Simulation summary

monoclinic ordered Sn$_{0.125}$Ge$_{0.875}$Se (space group #8), +2.4% biaxial strain parallel to (001) by LDA => hole effective mass (harmonic mean over directions) 0.408 m_e, ΔE vs. the undeformed cell 8.027 meV per atom, avg. in-plane stress (+ = tension) 2.264 GPa
MgCuO2 (space group P4mm) by LDA (remark: doubtful: it includes the strain energy of another functional's geometry) => formation energy -1.6 eV/atom